Calculated properties

bare CoSi2(111), ending in a Si-Co-Si trilayer, C atom (bonded to O and Mo; one of 5 alike) of intact adsorbed Mo(CO)6, coverage 0.91 per nm² by PBEsol ΔSCF on r2SCAN+rVV10 geometries (remark: its lab check passed, but had no case like this; at best metastable, as a reacted form is lower) -> C 1s core-level binding energy relative to E$_F$ (calibrated against one experimental peak) 286.19 eV
amorphous InGaZnO$_4$ cooled from the melt at 3 K/ps, O atom (bonded to 3 In and 1 Ga; 2.94 Å from the defect) at an O vacancy (charge +2; the missing O was bonded to 1 In, 1 Ga and 2 Zn; nearest metals Zn at 2.1 Å, Zn at 2.3 Å, In at 2.5 Å, Zn at 3.0 Å and Ga at 3.1 Å) by LAK on r2SCAN geometries (remark: such values missed their lab check; a learned potential made the glass; includes a lasting rearrangement of the glass) -> nuclear quadrupole coupling constant C_Q of ¹⁷O 3.11 MHz
c-In$_2$O$_3$, Na atom occupying an In lattice site ($\mathrm{Na_{In}}$), charge -1, spin 1/2, on the In site with 6 O at a mean 2.18 Å, about C1 symmetry, nucleus: In with 6 O at 2.12 to 2.22 Å, 2.16 Å from the atom with the most spin by DFT-HSE06 (remark: this charge is never the stable one; the isotropic part lacks core polarization) -> ¹¹⁵In isotropic hyperfine constant -108 MHz, anisotropic ¹¹⁵In hyperfine interaction constant b (A∥ = a + 2b) -2.32 MHz
pseudomorphic Mo on V(100) by rev-vdW-DF2 (remark: the same calculation in r2SCAN+rVV10 missed its lab check on wetting) -> film growth energy per atom for ML 1 with unstrained bulk metal as the reference (negative sign = wetting) 0.21 eV, per-atom energy of added monolayer 2 with the unstrained bulk metal as zero 0.17 eV, per-atom energy of added monolayer 3 with the unstrained bulk metal as zero 0.22 eV, first-monolayer wetting energy per unit area relative to the bulk metal (negative = wetting) 0.39 J/m2, −E$_{ads}$ per atom for the first monolayer, relative to free atoms (positive = bound) 6.55 eV, energy of the substrate-capped first monolayer relative to the uncapped overlayer, per film atom -0.18 eV
an adlayer of NH on Si-terminated hexagonal MoSi2(10-11), 1.07 nm² cell by rev-vdW-DF2 -> work function Φ at 0.9 nm⁻² 4.74 eV, q$_{Bader}$ per adsorbate (average, 0.9 nm⁻²) -1.39 e, work function Φ at 5.6 nm⁻² 3.30 eV, q$_{Bader}$ per adsorbate (average, 5.6 nm⁻²) -1.47 e, work function Φ at 7.5 nm⁻² 2.93 eV, q$_{Bader}$ per adsorbate (average, 7.5 nm⁻²) -1.49 e
AlMe3 adsorbed on bare α-MoO3(010), not dissociated, surface concentration 0.77E14 cm-2 by rev-vdW-DF2//r2SCAN+rVV10 (remark: not checked against measurements; the gap nearly closes, so it's sensitive to the cell and method; at best metastable, as a reacted form is lower in r2SCAN+rVV10) -> E$_{ads}$ (vs. ½ Al2Me6) -0.35 eV
combined attack of HF(aq) and H$_3$O⁺(aq) that cleaves the Si–N bond in silicon nitride modeled as the cluster SiH(OH)$_2$-NHSiH$_3$, 3 more waters included explicitly, 1 mol dm⁻³ etchant with its components already associated, proceeds associatively by DLPNO-CCSD(T)/CBS//B3LYP-D4 plus ωB97M-V/SMD solvation (remark: this method missed its lab check; ωB97M-V's Si-N barriers are far below those from measured etch rates) -> ΔG‡ at 25 °C (maximum rise in G from the reactants or any prior minimum) 27.8 kJ/mol, log10(k$_{Eyring}$/s⁻¹) per bond at 25 °C with 1 mol/L pre-associated etchant 7.9
freestanding (110)-oriented rutile GeO$_2$ (P42/mnm) film 4 cation layers thick, 2×1 slab model with a 36 Å² cross section, 2 H$_2$O added to each of its two faces by r2SCAN on r2SCAN+rVV10 geometries (remark: not checked against measurements; sensitive to the arrangement of H) -> magnitude of the vacuum-level step across the film 0.00 eV
non-crystalline In–Ga–Zn oxide with [In]:[Ga]:[Zn] = 10:1:1, O atom (bonded to 4 In; 2.76 Å from the defect) at an O vacancy holding two H (charge +2; as one H on metal and a hydroxyl; the missing O was bonded to 4 In; nearest metals In at 2.1 Å, In at 2.2 Å, In at 2.3 Å, In at 2.3 Å and In at 3.4 Å) by DFT-r2SCAN (remark: such values missed their lab check; a learned potential made the glass) -> nuclear quadrupole coupling constant C_Q of ¹⁷O -2.84 MHz, quadrupolar asymmetry parameter η$_Q$ 0.46
TaCl5 adsorbed on fluorinated monoclinic HfO2(001), with 7.6 bridging F per nm², coverage 0.95 per nm², intact by ωB97M-V//r2SCAN+rVV10 (remark: not checked against measurements; one of several forms of this termination; the surface is metastable, as it has a lower form) -> E$_{slab}$+ads − E$_{slab}$ − E$_{ads}$,free -2.05 eV
non-crystalline In–Ga–Zn oxide with [In]:[Ga]:[Zn] = 1:1:2, O atom (bonded to 2 In and 2 Zn; 3.83 Å from the defect) at an O vacancy (charge 0; the missing O was bonded to 1 In, 1 Ga and 2 Zn; nearest metals Zn at 1.6 Å, In at 1.9 Å, Zn at 2.3 Å, Ga at 2.5 Å and Zn at 3.2 Å) by DFT-r2SCAN (remark: not checked against measurements; a learned potential made the glass; it may ionize in a larger cell; includes a lasting rearrangement of the glass; with the core hole its sign may differ) -> O 1s binding energy shift in the initial-state approximation, relative to the O mean in the pristine film 0.03 eV, O 1s binding energy shift without final-state effects, relative to the same atom in the absence of the defect -0.12 eV
wurtzite GaN, missing Ga atom ($\mathrm{V_{Ga}}$), overall spin moment 2 μB when the defect charge is -1, 1 μB when it is -2 by r2SCAN + one-dimensional multiphonon theory with HSE06 coupling (remark: such values missed their lab check badly, and real capture can be far faster) -> direct NMP electron capture cross section, 300 K, charge state -1 7.7e-23 cm²
precursor complex in the gas-phase ligand metathesis of TaI5 with AlCl3 giving TaClI4 and AlCl2I, spin singlet by PBE0-D3(BJ)//ωB97X-D3(BJ) (remark: not checked against measurements) -> ΔH(298 K) relative to separated reactants -65.1 kJ/mol
amorphous HfO2 on amorphous In3GaZn2O8, O atom (bonded to 1 Zn at 2.03 Å and 3 In at 2.06 to 2.25 Å; 4.9 Å into the amorphous In3GaZn2O8 from the interface) in a stack by PBEsol ΔSCF on HSE06 geometries (remark: atoms' shifts narrowly missed their lab check; one small model of the interface) -> ΔE$_B$(O 1s) referenced to the average line position inside the a-In$_3$GaZn$_2$O$_8$ layer 0.22 eV, O 1s BE shift due to initial-state effects, relative to the average BE inside the a-In$_3$GaZn$_2$O$_8$ layer 0.43 eV, core-hole screening contribution to the O 1s shift with respect to the average line in the interior of the amorphous In$_3$GaZn$_2$O$_8$ -0.21 eV
rearranged form of amorphous Si3N4 with F and NH, after replacing 5.2 N per nm² by 3 F each, cell area 1.16 nm² by HSE06//r2SCAN+rVV10 (remark: a rebuilt layer, which a real surface needn't reach; one patch of a glass that a learned potential made) -> ΔE$_{vac}$ vs. the unmodified surface (referenced to the potential deep in the slab) 1.39 eV
CuAu-I ordered In$_{0.5}$Ga$_{0.5}$As, interstitial Mn diffusion, an ordered alloy, path: the lowest for long-range travel within one plane, charge +2 by DFT-PBEsol (remark: not checked against measurements) -> lowest principal component of the activation elastic dipole tensor, transition state minus the orientation average of the ground state (positive if the crystal expands) 0.5 eV, ΔP$_2$ (ΔP$_1$ ≤ ΔP$_2$ ≤ ΔP$_3$), principal values of the saddle-point elastic dipole minus the orientation-averaged ground-state dipole, positive = expansive 1.0 eV, largest eigenvalue of ΔP$_{ij}$ = P$_{ij}$(saddle) − ⟨P$_{ij}$(ground state)⟩ averaged over orientations (positive for lattice expansion) 2.5 eV
3-atom Ag nucleus on an Al(111) substrate, most stable cluster geometry obtained, surface reaction not included by RPBE (remark: the same calculation in r2SCAN+rVV10 missed its lab check) -> cluster binding energy per atom vs. separated adatoms on the surface (positive = bound) 0.15 eV, reaction energy for cluster(N) → cluster(N−1) + isolated adatom, all adsorbed 0.26 eV, E$_f$/atom, referenced to the bulk metal 0.11 eV, average binding energy per atom of the supported cluster, free-atom reference (positive = bound) 1.91 eV
isolated neutral B–Ge atom pair, lowest-energy electronic state found by scalar-relativistic r2SCAN -> ΔE from the lowest to the next-lowest electronic configuration found at R = 1 Å 0.70 eV, ΔE from the lowest to the next-lowest electronic configuration found at R = 1.1 Å 0.17 eV, ΔE from the lowest to the next-lowest electronic configuration found at R = 1.2 Å 0.41 eV, ΔE from the lowest to the next-lowest electronic configuration found at R = 1.3 Å 0.99 eV, ΔE from the lowest to the next-lowest electronic configuration found at R = 1.4 Å 0.65 eV, ΔE from the lowest to the next-lowest electronic configuration found at R = 1.5 Å 0.14 eV
F/a-Al$_2$O$_3$ at 7.2 F atoms nm⁻², surface Al atom (bonded to F and 4 O, and to N of the adsorbate; 1.7 Å below the adsorbate-free surface's top heavy atom) beside intact adsorbed HNMe2, adsorption density 0.90 nm⁻² by HSE06 ΔSCF on r2SCAN+rVV10 geometries (remark: its lab check passed, but had no case like this; one small patch, and a learned potential made the glass; the surface is metastable, as it has a lower form; its calibration, in a metal, may not carry over) -> BE(Al 2p3/2) relative to E$_{vac}$ of the surface prior to adsorption (single-line experimental calibration) 81.58 eV
ordered Ge$_{0.25}$Si$_{0.75}$ [P-4m2, #115], Bi atom occupying a Si lattice site ($\mathrm{Bi_{Si}}$), ordered alloy, 2g site coordinated by 2 Si and 2 Ge (mean distance 2.38 Å), elemental reservoirs by r2SCAN with HSE06 band edges (remark: not checked against measurements) -> formation energy (E$_F$ = E$_g$/2) 1.28 eV, most stable charge state with the Fermi level at midgap 1 e
dissociation of adsorbed HCOOH into adsorbed COOH and H on CH$_2$CHCH$_2$-precovered Mo(110) (2.7 CH$_2$CHCH$_2$ per nm²), A = 1.12 nm² by optB88-vdW//rev-vdW-DF2 (remark: the same calculation in rev-vdW-DF2 missed its lab check on clean surfaces' barriers) -> activation energy from the adsorbed reactant 0.29 eV, reverse barrier referenced to the products adsorbed separately 0.95 eV, difference in gas-referenced transition-state energy between the covered and clean surfaces (covered − clean) 0.10 eV
substitutional nitrogen impurity (N_O) in amorphous In-Ga-Zn-O of composition In:Ga:Zn = 2:1:2, site-averaged by DD-PBE0 (remark: a learned potential made the glass; not checked against measurements, and a related check on crystals missed) -> (-/+) charge transition level below the CBM 1.01 eV, (-/+) charge transition level above the VBM 2.15 eV
Ru(0001) slab with an ordered (2×2) overlayer of O adatoms in threefold hcp positions (¼ monolayer), N atom (bonded to 3 F, and to Ru of the surface) of intact adsorbed NF3, adsorption density 0.99 nm⁻² by r2SCAN+rVV10 (remark: at best metastable, as a reacted form is lower) -> bond length d(N-F) 1.39 Å, distance from adsorbate N to the bonded surface Ru atom 2.19 Å, z − z(top heavy atom of the adsorbate-free surface) 1.1 Å
vacancy-compensated Sr-doped Hf$_{0.5}$Zr$_{0.5}$O$_2$ (monoclinic, P21/c) with 6.25% Sr on cation sites and 3.12% vacancies on O sites, on a (111) polar-phase template at +2% epitaxial strain, in its own energetically favored orientation, one Hf$_{15}$Zr$_{15}$Sr$_2$O$_{62}$ quasirandom configuration by DFT (LDA) (remark: not checked against measurements) -> average low-frequency dielectric constant at constant strain 19.4, ε$_⊥$ at constant strain (long axis ≈55°, twofold axis ≈55° to the film normal, normal within the obtuse monoclinic angle) 20.2, orientationally averaged ε$_∞$ 5.17, lowest principal clamped static permittivity ε^S 16.7, intermediate principal clamped static permittivity ε^S 20.4, greatest principal value of the static relative permittivity tensor at zero strain change 21.1
amorphous Al60Ti40, without spin by RPBE on rescaled r2SCAN cells (remark: not checked against measurements; a learned potential made the glass) -> density 3.44 g cm⁻³
reaction Al(dmap)Cl* → Al(dmap)* + Cl* on Al/Ni-terminated NiAl(110), dmap: 1-dimethylamino-2-propoxide by harmonic transition-state theory on optB88-vdW//rev-vdW-DF2 (remark: the same calculation in rev-vdW-DF2 missed its lab check on barriers) -> log10 of the rate constant of the forward reaction in s⁻¹ at 200 °C 3.3, log10 of the rate constant of the forward reaction in s⁻¹ at 300 °C 5.3, log10 of the rate constant of the forward reaction in s⁻¹ at 400 °C 6.6
gas-phase reaction Fe(iPrCp)2 → Fe(iPrCp) + iPrCp by a collision-limit estimate on CCSD(T)//PBE0-D3(BJ) (remark: not checked against measurements; a ground state's spin is unsure) -> log10(k∞,max/s⁻¹) at 200 °C -31.3, log10(k∞,max/s⁻¹) at 300 °C -21.7, log10(k∞,max/s⁻¹) at 400 °C -15.0
YSi [Cmcm, #63], Si-rich by 0.2 at.% by PBEsol + transition-state theory with r2SCAN vibrations (remark: the same calculation in r2SCAN missed its lab check on diffusion in compounds; a lower path may exist) -> Arrhenius activation energy of the a-axis net-transport diffusion coefficient (not the tracer one) of Si at 300 °C 2.38 eV, log₁₀ of the a-axis Si diffusivity for net mass transport (not the tracer diffusivity) in cm²/s at 100 °C -37.8, log₁₀ of the a-axis Si diffusivity for net mass transport (not the tracer diffusivity) in cm²/s at 300 °C -26.8, log₁₀ of the a-axis Si diffusivity for net mass transport (not the tracer diffusivity) in cm²/s at 400 °C -23.6
gaseous Rh(CO)2(NO), name: dicarbonyl(nitrosyl)rhodium by ωB97M-V//ωB97X-D3(BJ) (remark: not checked against measurements; unsure, as CCSD(T) disagrees) -> adiabatic IE 7.91 eV
amorphous In-Zn oxide (In:Zn = 1:3), O atom (bonded to 1 In and 3 Zn at 1.95 to 2.25 Å), defect-free, quenched sample 2 by LAK on r2SCAN geometries (remark: such values missed their lab check; a learned potential made the glass) -> nuclear quadrupole coupling constant C_Q of ¹⁷O -1.16 MHz
B-O bond-breaking reaction in wet etching of borosilicate glass (modeled as a BF$_2$-OSi(OH)$_3$ cluster) by aqueous H$_3$PO$_4$, associative pathway, 3 additional explicit waters, etchant concentration 1 mol/L by ωB97M-V/C-PCM//B3LYP-D4 (remark: this method missed its lab check; no saddle was found, so a constrained structure stands in for it) -> Gibbs free energy difference ΔG at 25 °C of transition state 1 (B-O formation accompanied by H transfer) with respect to the sum of the isolated reactants 7.9 kJ/mol, ΔG‡ for B-O bond cleavage via TS3 measured from the separated reactants at 25 °C 49.4 kJ/mol
NaCl-type InTe, r2SCAN lattice parameters and atomic positions by r2SCAN + Boltzmann transport with a constant mean free path (remark: this method missed its lab check; without dispersion, so weakly bound layers or chains may lie too far apart) -> n$_H$(295 K) from the magnitude of the mean Hall coefficient 1.71 ×10²² cm⁻³, μ$_{Hall}$/ℓ (T = 295 K, MFP ℓ in nm) 3.01 cm²/Vs